r²SCAN gives the ZrCo₂Ge₂(100) surface (space group I4/mmm) (7.5 Å thick film) a surface energy σ of 2.29 J/m².